Task: estimate the r²SCANh result for orthorhombic MgBeSe2 in Pna21.
Answer: total magnetic moment per atom 0.0 μ_B/atom

Task: estimate the r²SCAN result for the (11-20) surface of Re2TcO6 in P-31m.
Answer: surface formation energy 1.9 J/m2

Task: estimate the r²SCAN result for tetragonal MgHfMn2 in P4/mmm.
Answer: E_f 0.1 eV atom⁻¹

Q: What does r²SCAN+U give for MnVO4 in Imma?
A: The mass density is 4.46 g cm⁻³ and the formation energy with respect to competing phases is 5 meV per atom.

Task: estimate the r²SCAN+rVV10 result for triclinic BaGa4C5 in P-1.
Answer: E_f -0.2 eV atom⁻¹

Q: What does r²SCAN give for tetragonal Mn2Co2C in P4/mmm?
A: The E_f is 0.0 eV atom⁻¹.

Q: What does r²SCAN give for monoclinic K3Mg2Mn4Zn6P9 in Cm?
A: The energy change from FM to the most stable non-FM ordering is -174 meV per magnetic atom.

Q: What does HSE06+D3 give for CdTe in P42/mnm?
A: The E_f is -0.4 eV atom⁻¹.
Measurements on CdTe (F-43m) find a formation enthalpy of -92.5 kJ/mol (single crystal, 298 K).

Task: estimate the r²SCAN result for Tc3MnC in Pm-3m.
Answer: maximum on-site magnetic moment 3.80 μB, magnetization 0.21 T, abs(P(E_F)) 40 % and energy change from FM to the most stable non-FM ordering 260.7 meV per magnetic atom

Q: What does r²SCAN give for monoclinic Sr3RhO5 in C2/c (remark: the magnetic order is undecided)?
A: The total magnetic moment per atom is 0.1 μ_B/atom.

Q: What does r²SCAN give for orthorhombic Ta3BC2 in Pmmn?
A: The bulk modulus is 315 GPa.

Q: What does r²SCAN give for rhombohedral Ba2LaAg2 in R-3?
A: The mass density is 5.61 g cm⁻³, the formation energy with respect to competing phases is 42 meV per atom, the E_coh is 2.92 eV atom⁻¹ and the DOS at E_F is 0.99 per eV per atom.

Task: estimate the r²SCAN result for FeGe2 in I4/mcm.
Answer: bulk modulus 118 GPa

Q: What does r²SCAN give for SrTiInSi2 in P42/mmc?
A: The total magnetic moment per atom is 0.0 μ_B/atom.

Task: estimate the r²SCAN+rVV10 result for rhombohedral ScZr2NbFe8 in R3m.
Answer: maximum on-site magnetic moment 2.48 μB, magnetization 0.96 T and abs(P(E_F)) 7 %

Task: estimate the r²SCAN result for rhombohedral Al3VO7(02-21) surface in R3.
Answer: surface formation energy 1.2 J/m2